Computed values

pseudomorphic Pd on Pt(111) / r2SCAN+rVV10 (remark: this method missed its lab check on wetting; the slab's magnetism may be an artefact) / per-atom atomization energy of the first adsorbed monolayer, to free atoms and the bare substrate 4.51 eV / energy per film atom to move the first monolayer from on top of the substrate to just below its top layer -0.08 eV